Calculated properties

## HgP2(11-20) surface in #8, 10.0 Å thick layer
hybrid DFT (HSE06) results
remark: doubtful
work function Φ: 4.50 eV

## HgMnF6 in #148, neutral vacant F site, 32-atom simulation cell
DFT-PBEsol results
total spin moment ms of the cell: 13 Bohr magnetons
highest spin magnetic moment among all atomic sites: 3.180 Bohr magnetons